DFT results

## adsorbate-free Pt(111), surface Pt atom (bonded to 9 Pt, and to Si of the adsorbate; 0.1 Å above the adsorbate-free surface's top heavy atom; one of 2 alike) beside reacted SiH3(NiPr2) (split into C6H14NSi (on Pt) and 3 × H (on Pt)), coverage = 0.94/nm2
RPBE ΔSCF on r²SCAN+rVV10 geometries results
remark: its lab check passed, but had no case like this; other products may be lower
binding energy of the Pt 4f7/2 photoemission line (zero at the Fermi level, calibrated using one measured line): 71.31 eV
XPS chemical shift of Pt 4f7/2 from the substrate component: 0.25 eV